First-principles data

Formula, Symmetry, Method, Remark, Electron band mass [m_e]
GaB2NP2, P3m1, DFT-LDA, doubtful, 0.37